Calculated properties

| formula | symmetry | case | method | surface formation energy [J m-2] |
|---|---|---|---|---|
| (11-20)-oriented Sn3P4 surface | R-3m | film 10.2 angstroms in thickness | DFT-r2SCAN | 0.52 |